{"formula": "Hf2Al", "sg": "P63/mmc", "xc": "PBEsol", "compression modulus [GPa]": 119}
{"formula": "MnNiS4", "sg": "C2/m", "xc": "vdW-DF-cx", "remark": "doubtful: it includes the strain energy of another functional's geometry", "formation enthalpy [eV atom⁻¹]": -0.62}
{"formula": "SrNi5P2", "sg": "Immm", "case": "(010) surface, 12.9 Å film", "xc": "r²SCAN", "average nearest-neighbour interatomic distance [Å]": 2.296, "film thickness (nucleus to nucleus) [Å]": 11.53, "shortest interatomic contact [Å]": 2.149}
{"formula": "ditin trioxide", "case": "free-standing 2D crystal", "xc": "MS-PBEl", "electron affinity [eV]": 3.19}
{"formula": "scandium orthoaluminate perovskite", "case": "point defect Mn_Sc, 1 in 8", "xc": "HLE16", "net spin magnetisation per cell [μ_B]": 4, "maximum local spin moment [μ_B]": 4.202}
{"formula": "CeZn2Al2(100) slab", "sg": "I4/mmm", "case": "4.2 Å film", "xc": "PBEsol", "net magnetic moment μ [μ_B/atom]": 0.09}
{"formula": "Ti4VN4(001) slab", "sg": "I4/m", "case": "4.2 Å film", "xc": "PBEsol", "work function φ [eV]": 3.01}
{"formula": "Mn2Pd6Ag(100) slab", "sg": "C2/m", "case": "8.2 Å film", "xc": "r²SCAN", "remark": "not the ground state", "average nearest-neighbour interatomic distance [Å]": 2.659, "film thickness (nucleus to nucleus) [Å]": 6.723, "shortest interatomic contact [Å]": 2.624}
{"formula": "ZrVMn4", "sg": "F-43m", "case": "neutral vanadium-on-zirconium antisite defect, 24-atom cell", "xc": "r²SCAN+rVV10", "remark": "doubtful", "mean density of states in a window of roughly ±0.4 eV centred on EF [states/eV per atom]": 0.845, "spin polarization around the Fermi energy [%]": 8.97, "net spin magnetisation per cell [μ_B]": 22.27, "maximum local spin moment [μ_B]": 2.621}
{"formula": "V10MnCuSi4", "sg": "I-42m", "xc": "r²SCAN", "V/N [A^3/atom]": 12.5}
{"formula": "HfZr2NbN4(11-20) slab", "sg": "R-3m", "case": "6.4 Å film", "xc": "PBEsol", "mean density of states in a window of roughly ±0.2 eV centred on EF [states/eV per atom]": 0.518}
{"formula": "AgAuAl2O4(11-20) slab", "sg": "P-6m2", "case": "4.3 Å film", "xc": "PBEsol", "ionization energy [eV]": 4.54}
{"formula": "ordered CdSn0.5Ge0.5As2(100) slab", "sg": "I-42m", "case": "14.7 Å film", "xc": "HSE06", "computed minimum direct band gap [eV]": 0.410}
{"formula": "Sc2PBi(11-20) slab", "sg": "R3m", "case": "3.7 Å film", "xc": "PBEsol", "remark": "doubtful", "work function φ [eV]": 4.07}
{"formula": "ordered Cs2SeTe1.5S0.5", "sg": "P1", "xc": "rSCAN", "computed VBM–CBM gap [eV]": 0.81}
{"formula": "nickel cyanamide", "sg": "Cmcm", "case": "point defect As_N, 1 in 16", "xc": "vdW-DF-C09", "net spin magnetisation per cell [μ_B]": 0.088, "maximum local spin moment [μ_B]": 1.147}